Bi2BrF5 (Immm, #71) / r2SCAN shifted to the HSE06 gap / onset of direct absorption at 1 per μm: 4.77 eV / calculated onset above band gap: 0.20 eV / onset of direct absorption at 10 per μm: 4.93 eV / direct absorption at 589 nm: 0.00 per μm / efficiency of an ideal solar cell 0.5 μm thick by direct absorption: 0.0 %
Lu2CuO4 (I4/mmm, #139) / r2SCAN shifted to the HSE06 gap / onset of direct absorption at 1 per μm: 3.47 eV / calculated onset above band gap: 0.82 eV / onset of direct absorption at 10 per μm: 3.51 eV / direct absorption at 589 nm: 0.00 per μm / efficiency of an ideal solar cell 0.5 μm thick by direct absorption: 1.2 %
C8H20Cl2N2O3Pt (P-1) / r2SCAN+rVV10 shifted to the HSE06 gap / onset of direct absorption at 1 per μm: 4.23 eV / calculated onset above band gap: 0.12 eV / onset of direct absorption at 10 per μm: 4.68 eV / direct absorption at 589 nm: 0.00 per μm / efficiency of an ideal solar cell 0.5 μm thick by direct absorption: 0.0 %
LiAsF6·H2O (Imma, #74) / r2SCAN shifted to the HSE06 gap / onset of direct absorption at 1 per μm: 7.28 eV / calculated onset above band gap: 0.18 eV / onset of direct absorption at 10 per μm: 7.83 eV / direct absorption at 589 nm: 0.00 per μm / efficiency of an ideal solar cell 0.5 μm thick by direct absorption: 0.0 %